Computed values

## Nb4Ru5Zn (P4/mmm), neutral Va_Nb (14-fold site), 40-atom cell
r2SCAN results
DOS within ~0.4 eV of EF: 0.761 states/eV per atom

## CaRhGe2 (C2/m), neutral Va_Rh, 32-atom cell
HSE06 results
DOS within ~0.4 eV of EF: 0.367 states/eV per atom